First-principles data

Calculations on an O atom (bonded to 2 Ga and 1 Zn; 2.78 Å from the defect) at an O vacancy (charge 0; the missing O was bonded to 2 Ga and 1 Zn; nearest metals Ga at 1.2 Å, Ga at 1.7 Å, Zn at 2.7 Å, Ga at 3.1 Å and Zn at 3.3 Å) in non-crystalline Ga-Zn oxide of metal composition Ga:Zn = 1:1 with r2SCAN (remark: such values missed their lab check; a learned potential made the glass) yield a ¹⁷O quadrupole coupling C_Q (eQV_zz/h) of 5.20 MHz and an EFG asymmetry parameter η of 0.75.
Calculations on the reactant complex of the gas-phase abstraction Ni(tmeda)Cl2 + NH2 → Ni(CH3N(CH2)CH2CH2N(CH3)CH3)Cl2 + NH3 (doublet; tmeda: tetramethylethylenediamine) with ωB97M-V//ωB97X-D3(BJ) (remark: not checked against measurements; spin-contaminated) yield a ΔH(298 K) relative to separated reactants of -72.4 kJ mol⁻¹.
With r²SCAN+rVV10, we obtain for Pbcn-phase HfO$_2$ with Y and Nb substituting 6.25% and 6.25% of the cations, respectively (coherent with the (001) plane of the polar phase at 0% biaxial strain, in its own most stable orientation, one SQS supercell (Hf$_{28}$Y$_2$Nb$_2$O$_{64}$)) a V per cation of 37.04 Å³ and a mean biaxial stress (tension positive) of 4.8 GPa.
Calculations on the gas-phase ligand exchange Sn(N(CH$_3$)$_2$)4 + SiH$_2$Cl$_2$ → Sn(N(CH$_3$)$_2$)3Cl + SiH$_2$ClN(CH$_3$)$_2$ with PBE0-D3(BJ)//ωB97X-D3(BJ) (remark: not checked against measurements; part of the path wasn't followed, so the barrier may be higher; a lower saddle may exist) yield an enthalpy of activation at 298 K (singlet pathway, from separated reactants) of -11.2 kJ mol⁻¹.
Calculations on CC(CF$_3$)O adsorbed on the Rh (100) facet with RPBE//rev-vdW-DF2 (remark: the same calculation in rev-vdW-DF2 missed its lab check) yield a reaction energy of formation from gaseous CH$_4$, H$_2$O, HF and H$_2$ of 6.64 eV.
With DD-PBE0 on HSE06 geometries, we obtain for a defect pair of a magnesium substitutional on aluminum and a magnesium substitutional on aluminum ($\mathrm{Mg_{Al}}$–$\mathrm{Mg_{Al}}$) in aluminium nitride (AlN) (charge 0, spin 1, about Cs symmetry, nucleus: Al with 4 N at 1.87 to 1.91 Å, 2.93 Å from the atom with the most spin) a ²⁷Al nuclear quadrupole coupling constant (NQCC) of 5.03 MHz and a Voronoi atomic spin population ρ of -0.005 electrons.
Calculations on the ligand transfer F* + Zn(C2H5)2 → C2H5* + ZnF(C2H5), which hands C2H5 to a top Al atom (originally bonded to 3 O and 3 F) on fluorinated α-Al$_2$O$_3$(0001) with 15.3×10¹⁴ F/cm² (surface area of 1.37 nm² per cell) with HSE06-D3(BJ)//r²SCAN+rVV10 (remark: not checked against measurements) yield a pre-reaction adsorption energy, negative for a bound state of -0.51 eV, a reaction energy at infinite separation of both reactants and products of 1.83 eV, a reaction energy before product desorption, relative to the separated reactants of 0.99 eV and a desorption energy of the gaseous reaction product of 0.84 eV.
With ωB97M-V/C-PCM//B3LYP-D4, we obtain for aqueous-phase Si–O bond scission in the SiO$_2$ cluster model Si(OH)F$_2$-OSiH$_3$ by HF in the presence of H$_3$PO$_4$ (extra explicit H2O: 3, etchant: 1 mol/L, preassociated, mechanism: associative) (remark: this method missed its lab check; the change with temperature is unreliable) a log10 k (Eyring, per bond, k in s⁻¹, 80 °C, 1 M preassociated etchant) of 2.7 and a log10 k (Eyring, per bond, k in s⁻¹, 160 °C, 1 M preassociated etchant) of 2.6.